* zinc-blende GeSi, point defect Pd_Si: DD-RSH-CAM r_min(Pd–Ge), charge state q = 0 2.37 Å, displacement of Pd from the lattice site in charge state 0 0.24 Å, r_min(Pd–Ge), charge state q = -1 2.37 Å, displacement of Pd from the lattice site in charge state -1 0.15 Å